DFT results

Q: What does r2SCAN+rVV10 give for the reaction Ta-N + H2O → Ta-OH + H-N of one molecule with one Ta-N bond in Ta3N5 in the amorphous state (at one 2.09 Å bond picked as typical, with the attacked Ta bonded to 5 N, and the leaving N to 4 Ta at angles of 97°, 99° and 148° to the bond, in the product) (remark: a learned potential made the glass; other bonds change too; the attacked bond doesn't fully break)?
A: The distance from the attacked Ta to the leaving N is 2.18 Å, the distance from the attacked Ta to the molecule's O is 2.16 Å, the distance from the molecule's O to the transferred H is 1.99 Å and the distance from the leaving N to the transferred H is 1.04 Å.

Q: What does transition-state theory on r2SCAN+rVV10 give for dichlorobis(cyclopentadienyl)hafnium adsorbed on a full inhibitor layer of butanethiol (bound by BuSH + OH* → C4H9S* + H2O; 3.3 per nm²), less one molecule per cell, on amorphous HfO2 surface with an OH density of 6.7 nm⁻² (1.19 nm² supercell, gas pressure 10 Pa) (remark: not checked against measurements; one patch of a glass that a learned potential made; with estimated vibrations)?
A: The log10 of the equilibrium fractional coverage by the intact molecule, ignoring reactions (250 °C) is -6.6.

Task: estimate the HSE06 on r2SCAN geometries result for an O atom (bonded to 1 In and 3 Ga; 3.71 Å from the defect) at interstitial H (charge -1; as H on metal; nearest metals Zn at 1.6 Å, Ga at 2.6 Å, Ga at 2.7 Å, Ga at 3.1 Å and Ga at 3.1 Å) in amorphous In-Ga-Zn oxide (In:Ga:Zn = 2:3:1) (remark: such values missed their lab check; a learned potential made the glass; usually not the lowest form at this charge; the sign means little, as η is near 1).
Answer: quadrupole coupling C_Q of ¹⁷O -2.88 MHz

Task: estimate the ωB97X-D3(BJ) result for gaseous SbHCl2 (name: dichlorohydridoantimony).
Answer: Hirshfeld charge on the Sb atom 0.41 e, Hirshfeld charge on the H atom -0.05 e and Hirshfeld charge on each Cl atom -0.18 e

Task: estimate the ωB97M-V//ωB97X-D3(BJ) result for the gas-phase dissociation BuPO3H2⁺ (rearranged) → CH3CH2CH2CH2PO2OH + H⁺ (parent molecule: butylphosphonic acid) (remark: not checked against measurements).
Answer: dissociation energy at 0 K 9.77 eV

Task: estimate the PBE0-D3(BJ)//ωB97X-D3(BJ) result for dissociative ionization of gaseous TiF(OH) by electron impact to give TiF + OH⁺ + 2 e⁻ (remark: not checked against measurements).
Answer: thermochemical threshold energy at 0 K 18.03 eV

Task: estimate the r2SCAN with HSE06 band edges result for a C atom occupying a B lattice site in Al7BN8 (space group Cm, No. 8) (ordered phase of the alloy) (remark: such peaks were too low in GaN; this method missed its lab check on levels).
Answer: emission peak if radiative (hole capture at charge 0) 2.28 eV

Task: estimate the rev-vdW-DF2 result for CH2CHCH adsorbed on IrAl(110) exposing both Al and Ir atoms.
Answer: net Bader charge on the adsorbate -0.64 e, work function change on adsorption (one adsorbate per 1.02 nm²) -0.44 eV and highest harmonic wavenumber of the adsorbate 2991 cm-1

Q: What does RPBE//rev-vdW-DF2 give for the reaction CH3CHNH* → CH3CNH* + H* on Rh(111)?
A: The activation barrier from the adsorbed reactant is 0.43 eV and the energy of the transition state relative to the gas-phase reactant is -0.09 eV.

Task: estimate the PBE0-D3(BJ)/SMD//B3LYP-D4 result for Si-N bond breaking by H2O (HF-assisted, aqueous, Si3N4 cluster model Si(NH2)2(OH)-NHSiH3) (3 extra explicit H2O, [etchant] = 1 M, associative pathway) (remark: this method missed its lab check).
Answer: Gibbs energy of the fourth transition state relative to the separated reactants (Si-N breaks, 25 °C) -8.5 kJ/mol and Gibbs energy of the product complex relative to the separated reactants (25 °C) -73.5 kJ/mol

Q: What does DD-RSH-CAM give for a Hf atom occupying a Zn lattice site in zinc-blende ZnTe?
A: The highest stable charge is 2 e.

Q: What does LAK on r2SCAN geometries give for an In atom (neighbours O at 2.03, 2.07, 2.09, 2.25 and 2.34 Å; nearest metal Ga at 3.22 Å; 5.47 Å from the defect) at an O vacancy holding one H (charge 0; as H on metal; the missing O was bonded to 1 Ga and 2 Zn; nearest metals Ga at 1.7 Å, Zn at 2.1 Å, In at 2.6 Å, Zn at 3.0 Å and Zn at 3.4 Å) in InGaZnO4 in the amorphous state (remark: not checked against measurements; a learned potential made the glass; the isotropic part lacks core polarization; this form is never the stable one in HSE06)?
A: The isotropic ¹¹⁵In hyperfine coupling is 109 MHz, the principal ¹¹⁵In hyperfine value (smallest in size) is 106 MHz, the principal ¹¹⁵In hyperfine value (middle in size) is 106 MHz and the principal ¹¹⁵In hyperfine value (largest in size) is 114 MHz.

Q: What does rev-vdW-DF2//r2SCAN+rVV10 give for the etch step (*O)SiF3 + CH3F(g) → *OCH3 + SiF4(g) (CH3F breaking the last Si-O back bond; once the site has reacted with 2 HF) on OH-terminated amorphous SiO2 (4.1 OH nm⁻²) (initial d(Si-F) = 1.56, 1.57, 1.57 Å and d(Si-O) = 1.60 Å at the reacting Si, 1.60 Å bond broken, cell area 1.45 nm²) (remark: not checked against measurements; a better way to the gas may need less; one patch of a glass that a learned potential made; one site of one small amorphous model; the surface is metastable, as it has a lower form)?
A: The desorption energy of the gaseous product is 0.24 eV.

Task: estimate the rev-vdW-DF2 result for adsorbed PCl3 on clean TiN(100) (coverage 0.86 per nm², reacted: split into PCl2 (on Ti) and Cl (on Ti), 1 P-Cl bond opened) (remark: the same calculation in r2SCAN+rVV10 missed its lab check).
Answer: reactive adsorption energy from the gas (negative if exothermic) -2.95 eV

Q: What does r²SCAN give for the recoil ejection of SiCl3 from the surface of Si(100)-(2×1), with one H on each dimer atom, then modified (added HCl: 5.1 per nm²) (kick along the outward normal to the group SiCl3 as a whole, which has 1 Si-Si bond to the surface and whose Si lies 1.07 Å below the highest atom, 1.18 nm² cell at 0 K) (remark: Bader's method divides the host's own bonds unreliably)?
A: The Bader charge of the kicked Si (before the kick) is 1.86 e and the mean Bader charge of the Si bonded to it (before the kick) is 0.85 e.

Task: estimate the HSE06 on r2SCAN+rVV10 geometries result for wurtzite GaN with B on 4.17% of the cation sites ((0001) film at +3% biaxial strain, one quasi-random Ga46B2N48 cell, lowest unconstrained path found for polarization reversal in 48 formula units).
Answer: calculated band gap (at the transition state) 2.9 eV

Task: estimate the ωB97M-V/C-PCM//B3LYP-D4 result for H3O⁺-assisted hydrolytic Si–C bond rupture in aqueous medium (Si(CH2SiH3)F2-CH2SiH3 cluster for SiC or SiCO) (3 extra explicit H2O, [etchant] = 1 M, direct route, no adduct) (remark: this method missed its lab check; the change with temperature is unreliable; probably too high, as the hydronium must stay beside the bond).
Answer: log10 of the Eyring rate per bond in s⁻¹ (80 °C, 1 mol/L of etchant) -16.7 and log10 of the Eyring rate per bond in s⁻¹ (160 °C, 1 mol/L of etchant) -12.9

Task: estimate the PBEsol on rescaled r2SCAN geometries result for the Ti-H pair (Ti on Al's site and interstitial H) in CuAl2 (space group I4/mcm) (θ phase structure, 96-site supercell, 3.87 Å apart, sharing 1 host neighbour, H beside 2 Al) (remark: not checked against measurements; the interaction reaches far, so further shells and periodic images may matter).
Answer: binding energy (positive if they attract) 0.114 eV

Task: estimate the HSE result for Al on Si's site in Si2N2O (space group Cmc21) (charge +1, spin 1, about C1 symmetry, nucleus: Si with 1 O at 1.61 Å and 3 N at 1.70 to 1.76 Å, 1.76 Å from the atom with the most spin) (remark: the isotropic part lacks core polarization).
Answer: isotropic ²⁹Si hyperfine coupling a 12.7 MHz and axial ²⁹Si hyperfine coupling b (A∥ = a + 2b) -0.24 MHz

Task: estimate the transition-state theory with Eckart tunneling on ωB97M-V//ωB97X-D3(BJ) result for the gas-phase reaction MoCl5 + Si(OH)2(OSiH3)2 → Mo(OSi(OH)(OSiH3)2)Cl4 + HCl (second reactant: a molecular model of a geminal silanol; surface modeled: silica) (remark: not checked against measurements).
Answer: log10 of the reaction probability per collision (100 °C, high-pressure limit) -7.1, log10 of the reaction probability per collision (200 °C, high-pressure limit) -7.2, log10 of the reaction probability per collision (300 °C, high-pressure limit) -7.3 and log10 of the reaction probability per collision (400 °C, high-pressure limit) -7.3

Q: What does r2SCAN+rVV10 give for the reaction Hf-O + HF → Hf-F + H-O of one molecule with one Hf-O bond in amorphous HfAl2O5 (at one 2.12 Å bond picked for a low transition state, with the attacked Hf bonded to 6 O, and the leaving O to 2 Al and 1 Hf at angles of 100° and 106° to the bond, in the product) (remark: a learned potential made the glass; the molecule falls apart with no barrier; the attacked bond doesn't fully break)?
A: The distance from the attacked Hf to the leaving O is 2.50 Å, the distance from the attacked Hf to the molecule's F is 2.04 Å, the distance from the molecule's F to the transferred H is 1.68 Å and the distance from the leaving O to the transferred H is 0.99 Å.

Task: estimate the HISS result for Si dangling bond back-bonded to two N and one O near the Si4O5N2/Si(001) interface (1.9 Å deep in a-Si4O5N2, measured from interface 1) (remark: one site in one model; the same calculation in HSE06 missed its lab check).
Answer: effective correlation energy U (charge 0) 0.69 eV

Q: What does rev-vdW-DF2 give for CH2CH2CCCHCHC_ads on iridium (211)?
A: The net Bader charge on the adsorbate is -0.75 e, the work function change on adsorption (one adsorbate per 1.09 nm²) is -0.78 eV and the highest harmonic wavenumber of the adsorbate is 3059 cm-1.

Task: estimate the r²SCAN result for wurtzite GaN with 16.7% Sc on the cation sublattice ((0001)-oriented film at 0% epitaxial strain, biaxial, one Ga40Sc8N48 special quasirandom structure, uniform switching through the hexagonal layered (h-BN-type) phase) (remark: the same calculation in r2SCAN+rVV10 missed its lab check; real films switch at far lower fields).
Answer: intrinsic coercive field from the path's steepest slope (forward) 35.3 MV/cm and intrinsic coercive field from the path's steepest slope (backward) 35.7 MV/cm